Calculated properties

Compound	Symmetry	Functional	Result
SrCaFeRuO6	P21	r²SCAN	mean atomic volume 11.6 Å^3/atom
TaMo2C2	P-3m1	r²SCAN	calculated energy band gap 0.00 eV
Hg2Zn3Te5	Cmc21	r2SCAN+rVV10	mean atomic volume 30.5 Å^3/atom
Ni2InGaO5	P-1	r2SCAN+U	signed distance to the hull of all other phases (positive above) 37 meV atom⁻¹